Sr₂SnO₄ (Cmce) | derived from HSE06, and from the Bethe-Salpeter equation (on r2SCAN's bands, from G0W0's gap), with any spin-orbit correction | photon energy of the first bright exciton, with its try's spin-orbit shift: 5.18 eV